DFT results

* gallium nitride (GaN), cadmium on the gallium site, net spin 1 μB at charge 0 and 0 μB at charge -1: DD-r2SCAN + one-dimensional multiphonon theory with HSE06 coupling (remark: from an extrapolated curve; near or past the s-wave limit, so it only shows fast capture; such values missed their lab check badly, and real capture can be far faster) hole capture cross section by direct multiphonon emission at 300 K for the defect in charge state -1 2e-13 cm²
* HZO (HfZrO4) in Pc, cobalt on the hafnium site, net spin 3 μB at charge -2 and 2 μB at charge -3: HISS + one-dimensional multiphonon theory with HSE06 coupling (remark: a lower electronic state was found; other routes probably dominate; such values missed their lab check badly, and real capture can be far faster) electron capture cross section by direct multiphonon emission at 300 K for the defect in charge state -2 2.6e-23 cm²
* beta-Si3N4 in P63/m, Sc on Si's site, net spin 1 μB at charge 0 and 0 μB at charge -1: HSE06 + one-dimensional multiphonon theory (remark: from an extrapolated curve; near or past the s-wave limit, so it only shows fast capture; such values missed their lab check badly, and real capture can be far faster) hole capture cross section by direct multiphonon emission at 300 K for the defect in charge state -1 1.8e-13 cm², hole capture cross section by direct multiphonon emission at 150 K for the defect in charge state -1 3.8e-13 cm², hole capture cross section by direct multiphonon emission at 450 K for the defect in charge state -1 1.1e-13 cm², hole capture coefficient Cp at 300 K by direct multiphonon capture, initial charge state -1 2.1e-06 cm³/s, thermal activation energy of σp near 300 K, hole capture by the defect in charge state -1 -0.03 eV
* alpha-alumina in R-3c, oxygen-site vacancy, net spin 1 μB at charge +1 and 0 μB at charge 0: HSE06 + one-dimensional multiphonon theory (remark: other routes probably dominate; such values missed their lab check badly, and real capture can be far faster) electron capture cross section by direct multiphonon emission at 300 K for the defect in charge state +1 1.5e-20 cm², electron capture cross section by direct multiphonon emission at 150 K for the defect in charge state +1 8.6e-21 cm², electron capture cross section by direct multiphonon emission at 450 K for the defect in charge state +1 6.4e-20 cm², Cn (300 K, direct multiphonon capture, defect charge q = +1 before capture) 2.9e-13 cm³/s, activation energy of the electron capture cross-section near 300 K, charge state +1 0.06 eV
* 4H-silicon carbide in P6_3mc, sulfur on the silicon site, on the quasi-cubic site of Si, net spin 1 μB at charge -1 and 0 μB at charge -2: r2SCAN + one-dimensional multiphonon theory with HSE06 coupling (remark: one charge would lose its carrier to a band; such values missed their lab check badly, and real capture can be far faster) electron capture cross section by direct multiphonon emission at 300 K for the defect in charge state -1 8.9e-19 cm²
* silicon (Si), interstitial nitrogen adjacent to substitutional sulfur, net spin 0 μB at charge +1 and 1 μB at charge 0: r2SCAN + one-dimensional multiphonon theory with HSE06 coupling (remark: depends on the cell's size; from an extrapolated curve; near or past the s-wave limit, so it only shows fast capture; such values missed their lab check badly, and real capture can be far faster) electron capture cross section by direct multiphonon emission at 300 K for the defect in charge state +1 1.5e-13 cm²
* gallium arsenide (GaAs), phosphorus on the gallium site, net spin 0 μB at charge +2 and 1 μB at charge +1: DD-r2SCAN + one-dimensional multiphonon theory with HSE06 coupling (remark: from an extrapolated curve; other routes probably dominate; such values missed their lab check badly, and real capture can be far faster) electron capture cross section by direct multiphonon emission at 300 K for the defect in charge state +2 4.3e-18 cm²
* IGZO (InGaZnO4) in P2/m, osmium on the gallium site, with its cations ordered, net spin 1 μB at charge +2 and 0 μB at charge +1: DD-r2SCAN + one-dimensional multiphonon theory with HSE06 coupling (remark: the spin is unsure; other routes probably dominate; such values missed their lab check badly, and real capture can be far faster) electron capture cross section by direct multiphonon emission at 300 K for the defect in charge state +2 1e-17 cm²